Simulation summary

crystal; space group; case; method; work function [eV]
ScHfRh2; Fm-3m; (211) surface; r²SCAN; 3.55
Ca2VPt7P3; I-4m2, #119; (114)-oriented surface; r²SCAN; 4.53